Hydridodimethylaluminium adsorbed on methylated amorphous SiO2 as a model for SiOCH, with 2.8 Si–CH3 nm⁻² and 1.4 OH nm⁻² (1.45 nm² of surface per supercell) was studied in rev-vdW-DF2//r2SCAN+rVV10 (remark: not checked against measurements; one patch of a glass that a learned potential made; the slab may have a lower form), where its molecular adsorption energy (negative if bound) equals -1.01 eV.